Simulation summary

Cd3GaSb3 in P2_1/c, monoclinic by r2SCAN+rVV10 -> calculated density 6.44 g/cm3, signed distance to the hull of all other phases (positive above) 58 meV/atom, cohesive energy Ec 2.25 eV per atom
SrMg3Pd2 in P6/mmm by r2SCAN -> total magnetic moment per atom 0.00 μB/atom
PbIF in P4/nmm by HSE06+D3 -> computed smallest valence-to-conduction band separation at the same k-point 2.48 eV, calculated density 7.73 g/cm3, signed distance to the hull of all other phases (positive above) -18 meV/atom
Ca2Mg(BO3)2 in C2/m by r2SCAN+rVV10 -> total magnetic moment per atom 0.00 μB/atom